A surface O atom (bonded to 2 Al, and to Al of the adsorbate; 2.2 Å below the adsorbate-free surface's top heavy atom) beside the adsorbed product of the step O-H* + AlMe3 → O-AlMe2* + CH4 on amorphous Al2O3 bearing 7.2 OH groups per square nanometer (adsorbate coverage of 0.90 per nm²) was studied in r²SCAN+rVV10 (remark: one small patch, and a learned potential made the glass; the surface is metastable, as it has a lower form; the product may have lower forms), where its smallest bonded O–Al distance equals 1.80 Å, its maximum O–Al bond length equals 1.87 Å and its O–Al bond length to the adsorbate equals 1.84 Å.